DFT results

Compound & Space group & System & Theory & Remark & Result \\
\hline
Al4Sb3As & P-43m & Fe on Al's site, an ordered alloy, with the pure elements as reservoirs & rev-vdW-DF2 with HSE06 band edges & not checked against measurements & formation energy with the Fermi level at midgap 2.04 eV; lowest-formation-energy charge state at midgap 0.00 e \\
HfO2 & No. 29 & C substitutional on O, on the O site with 3 Hf neighbours at a mean 2.10 Å, net spin 1 μB at charge +1 and 0 μB at charge 0, in a metastable form at charge +1 & DFT-HSE06 & - & (+/0) charge transition level above the VBM 3.04 eV; (+/0) charge transition level below the CBM 3.05 eV \\
rhombohedral LaAlO3 & No. 167 & interstitial Si, in the lowest form on its migration path & DFT-PBEsol & rough, as the host's stress is far from linear; depends on the cell's size; a rival form or path lies close; not checked against measurements & V_rel (q = 0) 21.6 Å3 \\
reaction AlH3(N(CH3)3)* → AlH3* + N(CH3)3* on Al/Sc-terminated Al3Sc(111) precovered with 6.9 Cl per nm² & - & 1.16 nm² cell & harmonic transition-state theory on RPBE//rev-vdW-DF2 & an adsorbed state may be short-lived; it may split as it lands; only an estimate, as no saddle converged; may be too fast, as any rise to the separated fragments isn't counted & base-10 logarithm of the forward reaction rate constant in s⁻¹ at 200 °C 10.7; base-10 logarithm of the forward reaction rate constant in s⁻¹ at 300 °C 11.2; base-10 logarithm of the forward reaction rate constant in s⁻¹ at 400 °C 11.6 \\